| crystal | symmetry | system | theory | remark | result |
|---|---|---|---|---|---|
| gallium arsenide (GaAs) | F-43m | Ti_Ga at the (111) CTB, a rotation twin, charge +1, relative to its site in the bulk on the polar fault's lower-energy side | HSE06 on r²SCAN geometries (VASP) | not checked against measurements; uncertain by about 0.005 eV from the potential step across the fault | site energy at 1.2 Å from the fault center toward the anion face (hexagonal stacking) -0.062 eV; relative energy of the site with local cubic stacking 2.0 Å from the fault midplane on the cation-face side -0.038 eV |
| surface reaction CH₂NH* → CHNH* + H* on the Ni-terminated δ-Ni₂Si(100) surface (axes b < a < c) | - | - | optB88-vdW//rev-vdW-DF2 | the same calculation in rev-vdW-DF2 missed its lab check | transition-state energy relative to the adsorbed reactant 0.54 eV; transition-state energy referenced to the vapour-phase reactant -0.95 eV |
| GaN (wurtzite), Be content 8.33% and Ge content 8.33% of cation sites | - | stress-free, one quasi-random Ga40Be4Ge4N48 cell | LDA | not checked against measurements | static dielectric constant perpendicular to c at fixed strain 9.91; ε_∥(0) for E ∥ c at fixed strain 11.09 |
| the fifth transition state in the aqueous cleavage of the Si-N bond of Si(NH2)2(OH)-NHSiH3 (a cluster model of silicon nitride) by water (helped by H2PO4⁻) | - | 3 further explicit waters, etchant at 1 mol/L, associative path; at this point: Si-O breaks | B3LYP-D4/C-PCM | - | Si-N bond distance (bond to the leaving group) 1.725 Å; imaginary frequency magnitude 40 cm^-1 |
| gas-phase dissociative electron attachment e⁻ + RuCpMe → RuMe⁻ + Cp | - | - | r²SCAN-D4//ωB97X-D3(BJ) | not checked against measurements | 0 K thermochemical threshold energy 3.01 eV |
| cleavage of hydrogen from surface-bound CH₃C(CH₂)NH₂, with CH₃C(CH₂)NH and H both staying adsorbed, on NiSi₂(111) terminated by silicon | - | - | harmonic transition-state theory on r²SCAN+rVV10//rev-vdW-DF2 | the same calculation in rev-vdW-DF2 missed its lab check on barriers | log10 of the forward rate coefficient in s⁻¹ at 200 °C 7.6; log10 of the forward rate coefficient in s⁻¹ at 300 °C 8.4; log10 of the forward rate coefficient in s⁻¹ at 400 °C 9.0; log₁₀(k_−1/s⁻¹), reverse step, per site with θ = 1 for each reacting adsorbate, T = 300 °C 4.8; log10 γ at 300 °C, γ = reaction probability per gas-surface collision 0.0 |
| dimerized Ge(100)-(2×1) slab with one Ge–SH and one Ge–H bond per dimer (all Ge–SH on the same side of the row) | - | band of the torsion of SH bonded to Ge (one mode per cell), 1.3 nm² cell | rev-vdW-DF2 | not checked against measurements | surface-normal component of the infrared intensity per cell 0.1 km/mol |
| gaseous InMe(OtBu) | - | name: (tert-butoxo)(methyl)indium | binary-encounter-Bethe (BEB) theory on Hartree-Fock orbitals with an ωB97M-V threshold | not checked against measurements | total ionisation cross section σ_ion for 8 eV electrons 0.109 Å²; total ionisation cross section σ_ion for 10 eV electrons 0.427 Å²; total ionisation cross section σ_ion for 12 eV electrons 0.978 Å²; total ionisation cross section σ_ion for 15 eV electrons 2.49 Å²; total ionisation cross section σ_ion for 20 eV electrons 6.57 Å²; total ionisation cross section σ_ion for 30 eV electrons 12.5 Å² |
| zinc-blende InAs | F-43m | interstitial Ti | HSE06 | a lower state may be missing; spin-orbit coupling matters here, and is left out; less sure for a partly filled d or f shell; a charge may not be stable; this method missed its lab check | charge-state transition level (+3/+2) referenced to the VBM 0.23 eV; charge-state transition level (+3/+2) under the CBM 0.20 eV |
| low-density a-InGaZnO₄ model with ρ = 4.75 g·cm⁻³ | - | O atom (neighbours Ga at 1.86 Å (which has 4 O), Zn at 1.99 Å (4 O), In at 2.13 Å (5 O); 1.7 Å from the defect) at an O vacancy (charge +2; the missing O was bonded to 1 In, 1 Ga and 1 Zn; nearest metals Zn at 2.0 Å, In at 2.3 Å, Ga at 2.9 Å, Zn at 3.2 Å and Ga at 3.3 Å), 1 eV broadening, energy scale calibrated to ZnO's measured peak | r²SCAN with half a core hole | not checked against measurements; a learned potential made the glass | X-ray absorption cross-section σ at O K-edge peak 1 of 3 1.19 Mb; O K-edge absorption cross section at the 2nd of 3 peaks 0.65 Mb; O K-edge absorption cross section at the 3rd of 3 peaks 0.53 Mb |
| Si(OEt)4 adsorbed on Si(100)-(2×1), with one Cl on each dimer atom | - | coverage 0.85 per nm², intact | r²SCAN+rVV10 | - | shortest nonbonded O···Cl distance between adsorbate O and surface Cl 3.13 Å |
| non-crystalline In-Ga oxide of metal composition In:Ga = 1:1 | - | O atom (bonded to 1 In and 2 Ga; 3.08 Å from the defect) at an O vacancy (charge 0; the missing O was bonded to 1 In and 2 Ga; nearest metals Ga at 1.5 Å, Ga at 1.6 Å, In at 2.3 Å, In at 3.5 Å and Ga at 3.6 Å) | r2SCAN | not checked against measurements; a learned potential made the glass; includes a lasting rearrangement of the glass; with the core hole its sign may differ | initial-state ΔBE(O 1s) vs. the O mean in the defect-free film -0.10 eV; change in the atom's initial-state O 1s binding energy on introducing the defect -0.23 eV |
| a free-standing (110) film of 10 cation layers cut from rock salt (Fm-3m) MgO | - | 2×2 cell, with 7 H2O taken up on each face per 50 Å² cell | r²SCAN+rVV10 | not checked against measurements | effective co-ordination number of cation layer 1, counting inwards from each face and averaging the two 5.8; effective co-ordination number of cation layer 2, counting inwards from each face and averaging the two 6.0; effective co-ordination number of cation layer 3, counting inwards from each face and averaging the two 6.0; effective co-ordination number of cation layer 4, counting inwards from each face and averaging the two 6.0; effective co-ordination number of cation layer 5, counting inwards from each face and averaging the two 6.0 |
| amorphous In-Ga-Zn oxide (In:Ga:Zn = 1:1:4) | - | In atom (bonded to 4 O; to 5 O without the defect; 2.17 Å from the defect) at an O vacancy (charge +2; the missing O was bonded to 1 In and 3 Zn; nearest metals Zn at 1.9 Å, Zn at 2.1 Å, In at 2.2 Å, Zn at 2.5 Å and Zn at 3.6 Å) | r2SCAN | not checked against measurements; a learned potential made the glass; without the cell's charged background, about 0.2 eV higher per unit of positive charge; with the core hole its sign may differ | initial-state ΔBE(In 1s) vs. the In mean in the defect-free film 0.33 eV; change in the atom's initial-state In 1s binding energy on introducing the defect 0.75 eV |
| an isolated pair of neutral K and Mn atoms | - | lowest electronic state found, head-on collision, by centre-of-mass energy | scalar-relativistic LDA | not checked against measurements | minimum interatomic separation R_min in a collision at 1 eV 2.031 Å; minimum interatomic separation R_min in a collision at 3 eV 1.738 Å; minimum interatomic separation R_min in a collision at 10 eV 1.436 Å; minimum interatomic separation R_min in a collision at 30 eV 1.189 Å; minimum interatomic separation R_min in a collision at 100 eV 0.909 Å; minimum interatomic separation R_min in a collision at 300 eV 0.694 Å |
| gas-phase reaction HfCpCl3 + Si(NH2)(OSiH3)3 → Hf(NH2)CpCl2 + SiCl(OSiH3)3 | - | second reactant: a molecular model of an amino group on oxide; surface modeled: silicon oxynitride | r²SCAN-D4//ωB97X-D3(BJ) | not checked against measurements; the saddle lies below the separated products; another of the model's groups binds in the highest saddle, which may lie too low | enthalpic barrier at 298 K from infinitely separated reactants along the singlet reaction path 30.8 kJ/mol |
| the gas-phase reaction Cu(hfac)(cod) → Cu(hfac) + cod | - | cod: 1,5-cyclooctadiene, hfac: hexafluoroacetylacetonate | optB88-vdW//PBE0-D3(BJ) | not checked against measurements | Δ_rH(298 K) 193.7 kJ/mol |
| S_Mo in free-standing monolayer 2H-MoS₂ | - | - | HSE06 | not checked against measurements | formation energy when neutral (from α-S and bcc Mo) 7.17 eV; E_form of the neutral defect, Mo-rich 8.63 eV; E_form of the neutral defect, S-rich 4.24 eV |
| alpha-quartz silica | - | Cu incorporated on the Si sublattice, net spin 2 μB at charge -1 and 1 μB at charge -2 | HSE06 | - | charge-state transition level (-1/-2) referenced to the VBM 4.37 eV; charge-state transition level (-1/-2) under the CBM 3.45 eV |
| reaction NH₃* + O* → NH₂* + OH* on Si-terminated C54-TiSi₂(111) | - | - | RPBE//rev-vdW-DF2 | - | E_a relative to separately adsorbed reactants 0.62 eV |
| AlCl₃/Pt(111), clean surface | - | coverage 0.94 per nm², intact | rev-vdW-DF2 | - | shortest adsorbate–surface Al–Pt distance 2.41 Å |
| SiMe3Cl adsorbed on Co(0001), with a full layer of H in fcc hollows | - | coverage 1.19 per nm², intact | r²SCAN+rVV10 | - | shortest nonbonded H···Co distance between adsorbate H and surface Co 3.04 Å |
| gaseous AlF3 | - | name: aluminium trifluoride | B2GP-PLYP-D3(BJ)//ωB97X-D3(BJ) | not checked against measurements | electron affinity (vertical) 0.16 eV; electron affinity E(optimized neutral) − E(optimized anion) 0.92 eV; vertical electron detachment energy of the anion 2.12 eV |
| the gas-phase dissociative ionization e⁻ + GaCl3(CO) → GaCl2(CO) + Cl⁺ + 2 e⁻ | - | - | B2GP-PLYP-D3(BJ)//ωB97X-D3(BJ) | not checked against measurements | 0 K thermochemical threshold energy 17.15 eV |
| SiCl(CH₃)₂* fragmentation step giving SiClCH₃* + CH₃* on an Ni(111) slab | - | - | harmonic transition-state theory on optB88-vdW//rev-vdW-DF2 | the same calculation in rev-vdW-DF2 missed its lab check on barriers | log10 of the forward rate coefficient in s⁻¹ at 200 °C 6.0; log10 of the forward rate coefficient in s⁻¹ at 300 °C 7.1; log10 of the forward rate coefficient in s⁻¹ at 400 °C 7.9; log₁₀(k_−1/s⁻¹), reverse step, per site with θ = 1 for each reacting adsorbate, T = 300 °C 7.2 |
| vacuum-separated Hf₀.₅Zr₀.₅O₂ (101) slab containing 8 cation planes and constructed from the non-centrosymmetric orthorhombic structure (space group Pca2_1) | - | polar axis c, Hf and Zr in alternate planes, 1×2 cell, with 3 × (OH⁻ added on the positive face and H⁺ added on the negative face) per 74 Å² cell | one-shot HSE06 on r²SCAN+rVV10 orbitals and geometries | not checked against measurements; sensitive to the arrangement of H; the k-mesh can miss a band edge | ionization potential (IP) on the positive-polarization side 6.92 eV; ionisation potential at the negatively polarised face 5.91 eV; χ (P⁺ surface) 2.32 eV; χ (P⁻ surface) 1.30 eV; calculated energy gap (counting any surface states) 4.61 eV |
| RuCp2 adsorbed on fluorinated bixbyite Y2O3(111), with 3.1 bridging F per nm² | - | coverage 0.52 per nm², intact | r²SCAN+rVV10 | - | shortest adsorbate–surface C–Y distance 3.02 Å; largest change in Ru–C bond distance upon adsorption -0.010 Å; maximum adsorption-induced C–C bond length change 0.010 Å |
| Cl on O's site in amorphous In-Ga-Zn oxide (In:Ga:Zn = 5:1:6) | - | at an O site originally bonded to In at 2.14 Å, In at 2.20 Å, In at 2.21 Å, Fermi level at the conduction band minimum, against ½Cl2 and ½O2 | HISS | a learned potential made the glass; not checked against measurements; one site in one model | charged-state formation energy (q = +1) 1.28 eV |
| F at an interstitial site in amorphous In-Ga-Zn oxide (In:Ga:Zn = 1:3:6 at. ratio) | - | at a site where it rests at charge -1 as a fluoride ion, with F bonded to Zn at 1.98 Å, Zn at 1.98 Å, Fermi level at the conduction band minimum, against ½F2 | HSE06 | a learned potential made the glass; not checked against measurements; one site in one model | charged-state formation energy (q = -1) -3.25 eV |
| oxidative reaction of CH3C(O)OOH with the Ge–Ge linkage of GeF₃–GeH₃ (a molecular model of germanium) in aqueous medium | - | 3 further explicit waters, etchant at 1 mol/L, multistep oxidation | PBE0-D3(BJ)/SMD//B3LYP-D4 | this method missed its lab check; the change with temperature is unreliable; B3LYP-D4 and ωB97M-V disagree, so the saddle may be misplaced; ωB97M-V's barriers for Ge and SiGe are far above those from measured etch rates | log10 of the per-bond transition state theory rate in s⁻¹ at 80 °C in 1 M etchant 0.0 |
| interstitial hydrogen in amorphous indium zinc oxide (In:Zn = 1:3) | - | 153-atom sample no. 6 | HSE06 (relaxed in HSE06) | a learned potential made the glass; the activation energy is too high, to judge by measurements | long-range migration enthalpy E_m from the ground-state site, q = +1 1.56 eV |
| aqueous [Ce(SO₄)₂(H₂O)₅] complex | - | distorted capped square antiprismatic, singlet, ligand bound by 4 sulfuryl O; ligand, in any protonation state: sulfate | ωB97M-V/SMD//B3LYP-D4 with no outer waters | - | lowest Wiberg bond order from Ce to the ligand's sulfuryl O 0.58; highest Wiberg bond order from Ce to the ligand's sulfuryl O 0.65; smallest Wiberg bond order among the Ce–OH2 bonds 0.35; largest Wiberg index between cerium and any aqua ligand 0.38 |